At the PBE level, V2MnCoBi2 intermetallic in R3m (remark: doubtful: the gap is so narrow that the bands may be inverted) shows a hole eff. mass (directional harmonic avg.) of 0.895 m_0.
At the SCAN level, h-boron nitride (uniaxial ε_[1-100] = -2.4%, ε⊥ = 0) (remark: doubtful) shows a hole eff. mass (directional harmonic avg.) of 1.003 m_0.
According to RPBE, thallium indium sulfide in R-3m has a hole eff. mass (directional harmonic avg.) of 0.275 m_0.
According to PBE+D3(BJ), Al8Se5S3 in Pm (biaxially strained by +0.8% in the (001) plane) has a hole eff. mass (directional harmonic avg.) of 0.480 m_0, a strain-induced change in total energy of 1.101 meV/atom and an average in-plane stress (tensile positive) of 0.930 GPa.
According to WC, Cs2SnBr3I3 in R3m (remark: doubtful) has a hole eff. mass (directional harmonic avg.) of 0.801 m_0.
According to LDA, AgAlSSe in Cc has a hole eff. mass (directional harmonic avg.) of 0.444 m_0.
At the GLLB-SC level, NaLiSe in F-43m (-2.25% biaxial strain in the (001) plane, other dimensions held) shows a hole eff. mass (directional harmonic avg.) of 0.880 m_0.
At the mBJ level, magnesium cadmium zinc sulfide (MgCd2ZnS4) in P3m1 (uniaxial strain ε = +1.6% along [11-20]) shows a hole eff. mass (directional harmonic avg.) of 0.811 m_0.
At the PBE level, Mg2Cd3SeTe4 in Cm (uniaxial strain ε = +3% along [010]) shows a hole eff. mass (directional harmonic avg.) of 0.269 m_0, a strain-induced change in total energy of 3.411 meV/atom and a σ (uniaxial, tension positive) of 1.109 GPa.
According to PBEsol, copper diphosphide in P2_1/c (uniaxial ε_[010] = +2.4%, ε⊥ = 0) (remark: doubtful) has a hole eff. mass (directional harmonic avg.) of 0.407 m_0.
According to r²SCAN+rVV10, cesium iron sulfide (CsFeS2) in Immm (uniaxial strain ε = +1% along [010]) has a hole eff. mass (directional harmonic avg.) of 1.400 m_0 and a largest atomic spin magnetic moment of 3.269 μ_B.
According to PBEsol, tantalum vanadium molybdenum oxide (TaVMoO8) in Cm (at 10 gigapascals) has a hole eff. mass (directional harmonic avg.) of 2.057 m_0.
According to PBEsol, ZnCdSeTe in Pmm2 (uniaxial strain ε = -1% along [010]) has a hole eff. mass (directional harmonic avg.) of 0.157 m_0, a strain-induced change in total energy of 0.533 meV/atom and a σ (uniaxial, tension positive) of -0.565 GPa.
At the PBEsol level, GeSiO4 in F-43m (remark: doubtful) shows a hole eff. mass (directional harmonic avg.) of 1.695 m_0.
According to optB88-vdW, Hf3SSe5 in R3 (biaxially strained by +0.5% in the (0001) plane) has a hole eff. mass (directional harmonic avg.) of 0.606 m_0, a strain-induced change in total energy of 0.560 meV/atom and an average in-plane stress (tensile positive) of 0.704 GPa.
At the r²SCAN+rVV10+SOC level, caesium hexafluoroarsenate in R-3 (using the RbAsF6 cell parameters) (remark: doubtful) shows a hole eff. mass (directional harmonic avg.) of 8.742 m_0.
At the PBEsol level, Na2HgI4 in I-4 (-2% biaxial strain in the (001) plane) shows a hole eff. mass (directional harmonic avg.) of 0.857 m_0, a strain-induced change in total energy of 0.791 meV/atom and an average in-plane stress (tensile positive) of -0.158 GPa.
According to PBE, rutile titanium(IV) oxide in P4_2/mnm (uniaxial ε_[001] = -2.4%, ε⊥ = 0) has a hole eff. mass (directional harmonic avg.) of 5.386 m_0, a strain-induced change in total energy of 9.809 meV/atom and a σ (uniaxial, tension positive) of -12.13 GPa. As measured, unstrained TiO2 (anatase, I41/amd) has a hole mass of 0.8 m_e.
According to PBEsol, LaLuO3 in P-3m1 (remark: doubtful) has a hole eff. mass (directional harmonic avg.) of 3.266 m_0.
According to r2SCAN, beryllium zinc sulfide (BeZnS2) in R3m (biaxially strained by +3% in the (0001) plane) has a hole eff. mass (directional harmonic avg.) of 0.473 m_0, a strain-induced change in total energy of 16.34 meV/atom and an average in-plane stress (tensile positive) of 4.909 GPa.
At the LDA level, TlPbI3 in Cmcm (+3% shear strain between [001] and [100]) shows a hole eff. mass (directional harmonic avg.) of 0.766 m_0.
At the AM05 level, ScPb2SbO6 in Imm2 shows a hole eff. mass (directional harmonic avg.) of 0.736 m_0.
At the rev-vdW-DF2 level, B3N2As in Cm shows a hole eff. mass (directional harmonic avg.) of 0.329 m_0, a VRH shear modulus G of 83.05 GPa, a polycrystalline Young's modulus (Hill) of 207.7 GPa, a ν_VRH of 0.251 and a longitudinal sound velocity vl (polycrystalline) of 8.383 km s⁻¹.
According to PBE, wurtzite copper monochloride in P6_3mc has a hole eff. mass (directional harmonic avg.) of 0.768 m_0. Experiment gives CuCl (F-43m) a hole mass of 2.01 m_e (from emission band temperature shift, exciton-electron collision emission).